Compound & Functional & Remark & r(N–H) within the adsorbate [Å] \\
\hline
CHCHNH₂ on the Al/Ni-terminated (110) surface of NiAl & rev-vdW-DF2 & - & 1.03 \\
Ti(NH)F₂ on the N/Ti-terminated (100) surface of TiN & rev-vdW-DF2 & - & 1.02 \\
CH₃C(N)NH on the Al/Co-terminated (110) surface of CoAl & rev-vdW-DF2 & - & 1.03 \\
Hf(HCl)(NH) on the Hf/N-terminated (100) surface of HfN & rev-vdW-DF2 & the program warned about an electronic state; some starts fell apart, so it may be short-lived & 1.02 \\
Mo(NH₂)(HI) adsorbed on the Mo/N-terminated (001) surface of β-Mo₂N & rev-vdW-DF2 & - & 1.03 \\
adsorbed Ta(NH₂)I₂ species on the N-terminated (10-11) facet of ε-phase TaN & rev-vdW-DF2 & some starts fell apart, so it may be short-lived & 1.03 \\
CH₂C(CH₂)NH/NiSi(010) (Ni/Si-terminated, axis convention b < a < c) & rev-vdW-DF2 & - & 1.03 \\